DFT results

crystal  case  functional  remark  d(Ru–H) of the new bond in the product [Å]
a-HfO2 (6.7 OH nm⁻²) bearing O-Ru(cymene)(chd·H)* from O-H* + Ru(cymene)(chd) → O-Ru(cymene)(chd·H)*  reaction Ru(cymene)(chd·H)* + H2 → Ru(chd·H)(H2)* + cymene (with the co-reactant's H-H bond parted), 1.19 nm² supercell  r²SCAN+rVV10  a structure isn't fully relaxed; one patch of a glass that a learned potential made  1.55
amorphous Ta2O5 with 4.7 OH per nm², carrying the product of O-H* + Ru(acac)2(CO)2 → O-Ru(acac)(CO)2* + Hacac  reaction Ru(acac)(CO)2* + H2 → RuH(CO)2* + Hacac, 1.27 nm² supercell  r²SCAN+rVV10  one patch of a glass that a learned potential made; the precursor's own reaction is doubtful; the reference surface relaxed to a lower form; the slab has a lower form  1.55
amorphous Al2O3 with 7.2 OH per nm², carrying the product of O-H* + RuCp2 → O-Ru(C5H5)* + CpH  reaction Ru(C5H5)* + H2 → RuH* + CpH, 1.11 nm² cell  r²SCAN+rVV10  one patch of a glass that a learned potential made; the slab has a lower form  1.55